Simulation summary

Task: estimate the HSEsol result for monoclinic La$_{2}$LiO$_{6}$Ru (No. 12) (remark: not the ground state; doubtful).
Answer: CBM effective mass 1.09 mₑ

Task: estimate the r²SCAN result for Ta4AgPd5 (Cmmm).
Answer: ρ$_{calc}$ 14.07 g/cm3, ⟨d$_{NN}$⟩ 2.781 Å, unit-cell edge length a 4.004 Å, lattice parameter b 20.15 Å, c 3.990 Å and ⟨d⟩ from the Ag site to its 12 NNs 2.873 Å

Task: estimate the PET-OMat-S+D3(BJ) (machine-learned potential) result for monoclinic Cl$_{2}$GaI (No. 12) (at 1.5 GPa).
Answer: mean atomic volume 30 Å³/atom

Q: What does vdW-DF-C09 give for HgZn4Te5 (R3m) (-1.5% uniaxial strain along [1-100])?
A: The mean atomic volume is 29 Å³/atom.

Q: What does r²SCAN give for tetragonal Ag$_{2}$Lu$_{2}$O$_{5}$Se$_{2}$Sr$_{3}$ (No. 139) (in the unit cell of Sr$_{3}$Sc$_{2}$Ag$_{2}$O$_{5}$Se$_{2}$) (remark: without LO-TO splitting)?
A: The maximum zone-center phonon frequency (no LO-TO splitting) is 741 cm⁻¹.

Q: What does MACE-MPA-0 (machine-learned potential) give for AgMgSbO4 (I-4)?
A: The mean atomic volume is 18 Å³/atom.

Task: estimate the r²SCAN result for PbCaS2 (R-3m).
Answer: ρ$_{calc}$ 5.165 g/cm3, ⟨d$_{NN}$⟩ 2.894 Å, unit-cell edge length a 4.118 Å, c 20.46 Å and ⟨d⟩ from the Ca site to its 6 NNs 2.862 Å

Task: estimate the HSE06 result for cubic CaCu$_{2}$Sr (No. 225).
Answer: bulk modulus 29 GPa

In the lab, unstrained TaSe2 (2H, P63/mmc) shows a band gap of 0 eV (a metal, no gap).
Task: estimate the LDA (VWN) result for 1T-tantalum diselenide (-0.8% strain applied along the [11$\bar{2}$0] axis).
Answer: theoretical E$_{gap}$ 0.0 eV

Task: estimate the r²SCAN result for rhombohedral Hf$_{2}$InN (No. 166).
Answer: DOS near E$_{F}$ (about ±0.2 eV) 0.351 states/eV per atom, mean carrier speed at the Fermi energy 5.025 10⁵ m/s, direction-averaged Drude plasma frequency 4.283 eV, Drude ħω_p (ab-plane component) 4.376 eV, intraband plasma frequency ω$_{p}$ (E ∥ c) 4.091 eV and direction-averaged ρλ 16.68 10⁻¹⁶ Ω m²

Q: What does GGA-PBEsol give for tetragonal BeCd$_{4}$S$_{5}$ (No. 119) (remark: doubtful)?
A: The ε(0) is 10.

Q: What does HSE06 give for cubic Co$_{3}$Hf (No. 221) (remark: doubtful: the run may have ended in a false, metastable or unconverged electronic or spin state)?
A: The mean atomic volume is 13 Å³/atom.

Q: What does mBEEF give for Al3Ga5Si4O20 (P1) (remark: doubtful: it includes the strain energy of another functional's geometry)?
A: The E$_{mix}$ (ref. Al$_{2}$SiO$_{5}$ and Ga$_{2}$SiO$_{5}$, both Pnnm) is 4.745 meV per atom.

Task: estimate the PET-OMat-S (machine-learned potential) result for BaSiN2 (I-42d) (+2.4% biaxial strain in the (110) plane).
Answer: lowest zone-centre optic mode frequency (negative when imaginary) 62.42 cm⁻¹

Q: What does r²SCAN+D3(BJ)-ATM+SOC give for monoclinic FrAu₂CuSe₂ (C2/m) (uniaxial strain ∥ [010]: -2%)?
A: The mean atomic volume is 31 Å³/atom.

Q: What does GGA-PBEsol give for VMn3 (Pm-3m) (remark: without LO-TO splitting)?
A: The maximum zone-center phonon frequency (no LO-TO splitting) is 375 cm⁻¹.